DFT results

H<sub>i</sub>-In<sub>Hf</sub> in monoclinic hafnium oxide (#14) (spin magnetic moments of 0 and 1 μB in charge states 0 and -1, respectively) was studied in HSE06 hybrid DFT (remark: one charge is never the lowest (negative U); from an extrapolated curve; such barriers missed their lab check, and real ones can be far lower), where its classical barrier to electron trapping by the defect in charge state 0, from configuration-coordinate curves equals 0.18 eV and its Marcus electron-capture barrier, q = 0 equals 0.19 eV.

F<sub>i</sub>-Si<sub>Ga</sub> in IGZO (#10) (ordered cation arrangement, net magnetization 1 μB (q = +1), 0 μB (q = 0), local-minimum rather than ground-state structure for q = 0) was studied in DD-r²SCAN (remark: the same atoms are lower as another defect; one vibration describes it poorly; the carrier changes its orbital on the way; from an extrapolated curve; such barriers missed their lab check, and real ones can be far lower), where its hole capture barrier E<sub>b</sub> (classical, CCD, initial charge state q = 0) equals 0.00 eV.

Within HSE06 hybrid DFT, a Ni<sub>Ti</sub> center in rutile (titanium dioxide) (spin magnetic moments of 2 and 1 μB in charge states +2 and +1, respectively) (remark: the same atoms are lower as another defect; the spin is unsure; one charge is never the lowest (negative U); depends on the cell's size; the host also self-traps holes; from an extrapolated curve; such barriers missed their lab check, and real ones can be far lower) is found to have a hole capture barrier E<sub>b</sub> (classical, CCD, initial charge state q = +1) of 0.12 eV and a hole capture barrier from Marcus theory (initial charge state +1) of 0.11 eV.

An O<sub>As</sub> center in gallium arsenide (spin magnetic moments of 0 and 1 μB in charge states +1 and 0, respectively) was studied in r2SCAN meta-GGA (remark: one charge is never the lowest (negative U); from an extrapolated curve; such barriers missed their lab check, and real ones can be far lower), where its hole capture barrier E<sub>b</sub> (classical, CCD, initial charge state q = 0) equals 0.11 eV.